Simulation summary

Q: What does PBEsol give for monoclinic BiTeSe3 in P2_1/m?
A: The formation energy is -0.1 eV atom⁻¹.

Q: What does PET-MAD-S 1.6 (machine-learned potential) give for Mg2HfZrN4 in P2/m?
A: The formation energy is -1.7 eV atom⁻¹.

Q: What does SevenNet-l3i5 (machine-learned potential) give for trigonal Nb2Ti4Cu3 in P-3m1?
A: The formation energy is 0.0 eV atom⁻¹.

Q: What does PET-OMat-S (machine-learned potential) give for monoclinic BeHgZn8Se6Te4 in C2?
A: The formation energy is -0.5 eV atom⁻¹.

Q: What does SevenNet-0 (machine-learned potential) give for cubic MgSc3O in Pm-3m?
A: The formation energy is -1.4 eV atom⁻¹.

Task: estimate the PET-OMat-S (machine-learned potential) result for orthorhombic Hf3Zr5Zn2 in Amm2.
Answer: formation energy -0.1 eV atom⁻¹

Task: estimate the rSCAN result for orthorhombic CoSi2 in Pnnm (remark: doubtful: it includes the strain energy of another functional's geometry).
Answer: formation energy -0.1 eV atom⁻¹
As measured, CoSi2 (Fm-3m) has a formation enthalpy of -24.6 kcal/mol, or -0.356 eV/atom (298 K).

Q: What does mBEEF give for rhombohedral Ga5N2P2Sb in R3m (remark: doubtful: it includes the strain energy of another functional's geometry)?
A: The formation energy is -0.1 eV atom⁻¹.